According to PBEsol on r²SCAN+rVV10 geometries, perovskite CaTiO3 with 2 Ba for Ca and 2 Zr for Ti in 8 formula units (one quasi-random cell, stress-free, space group Cc, pseudocubic axes a ≤ b ≤ c) (remark: not checked against measurements) has an average BEC of Ti along a of 6.21 e, a mean titanium dynamical effective charge along the b axis of 6.21 e, a mean cc component of the Born effective charge tensor of Ti of 5.41 e, an average BEC of Zr along a of 6.34 e, a mean zirconium dynamical effective charge along the b axis of 6.34 e and a mean cc component of the Born effective charge tensor of Zr of 5.88 e.
According to PBEsol on r²SCAN+rVV10 geometries, a perovskite superlattice with BaTiO₃ and BaSnO₃ layered parallel to the (110) plane (alternating 1 and 1 cation layers, zero stress, space group P4mm, pseudocubic axes with a ≤ b) (remark: not checked against measurements) has an average BEC of Ti along a of 5.86 e, a mean titanium dynamical effective charge along the b axis of 5.86 e, a mean cc component of the Born effective charge tensor of Ti of 5.23 e, an average BEC of O along a of -2.75 e, a mean oxygen dynamical effective charge along the b axis of -2.75 e and a mean cc component of the Born effective charge tensor of O of -2.57 e.